First-principles data

formula	space group	case	theory	longitudinal modulus, as AMSET was given it [GPa]
InS (indium sulfide)	No. 194	temperature: 900, bands: hse06, carriers: holes, doping: 19	strained cells' stresses (r²SCAN)	40
MgCd$_2$Sb$_6$ (magnesium cadmium antimonide)	No. 98	temperature: 600, bands: hse06, carriers: holes, doping: 19	strained cells' stresses (r²SCAN+rVV10)	56
Si2 Te3	No. 8	temperature: 600, bands: hse06, carriers: electrons, doping: 19	strained cells' stresses (r²SCAN+rVV10)	21
AgGaTe2	I-42d	temperature: 600, bands: hse06, carriers: holes, doping: 19	strained cells' stresses (r²SCAN+rVV10)	73
Au2SbAsTe2	Cc	temperature: 600, bands: hse06, carriers: holes, doping: 19	strained cells' stresses (r²SCAN+rVV10)	68
ordered ZnSb$_{0.5}$As$_{0.5}$	No. 29	temperature: 600, bands: hse06, carriers: holes, doping: 19	strained cells' stresses (r²SCAN)	115
La$_3$Au$_3$BiSb$_3$ (lanthanum gold bismuth antimonide)	No. 5	-	strained cells' stresses (r²SCAN)	128
V$_2$O$_5$ (vanadium oxide)	No. 85	temperature: 900, carriers: electrons, doping: 19	strained cells' stresses (r²SCAN+rVV10)	90